crystal, space group, system, method, remark, result
BaLaNO, R3m, +1% biaxial strain in the (10-10) plane, ωB97X, -, V/N 20.6 Å³ per atom
NaRbS, "P4/nmm, tetragonal", -1% uniaxial strain along [001], r2SCAN meta-GGA, -, energy difference ΔE with respect to the unstrained lattice 0.263 meV atom⁻¹; tension-positive uniaxial stress -0.249 GPa
Li2SrPbBi2, P-3m1, -, TASK, -, energy at which optical absorption first reaches 10 per micrometre 1.329 eV; reflectance R at λ = 589 nm 53.27 %; n(589 nm) 5.205; optical extinction coefficient at a wavelength of 589 nm 2.459; n(193 nm) 1.274; optical extinction coefficient at a wavelength of 193 nm 1.455
Al3NP2, "P63mc, hexagonal", at 5 GPa, HSE06 hybrid DFT, -, calculated smallest direct gap 0.952 eV
Mn2MgSe2Te, "Imm2, orthorhombic", -, HSE06 hybrid DFT, not the ground state, net magnetic moment μ 1.67 μ_B/atom
Sr2ScAlO6, Fm-3m, -, DFT-LDA, -, V/N 11.7 Å³ per atom
BaIrPdO6, P312, -0.8% biaxial strain in the (0001) plane, MS1, -, V/N 15.2 Å³ per atom
AlGaAu2Se4, "I-42m, tetragonal", -, r2SCAN meta-GGA, -, density 6.848 g/cc; ⟨dNN⟩ 2.473 angstrom; cell length a 5.641 angstrom; length of lattice vector c 12.29 angstrom; mean bond length between the Au site and its 4 nearest neighbours 2.601 angstrom
Cs2ClBr, "P4/mmm, tetragonal", -, PBEsol+D3(BJ), -, V/N 40.2 Å³ per atom
Zn3Mg2S2Se3, "R3m, rhombohedral", -, HISS, -, calculated smallest direct gap 3.245 eV
NbTl2FrS4, "I-42m, tetragonal", +0.8% uniaxial strain along [110], HSE06 hybrid DFT, -, calculated smallest direct gap 3.347 eV
Y2TeH4, "R-3m, rhombohedral", -, r2SCAN-L, -, calculated band-gap energy 1.43 eV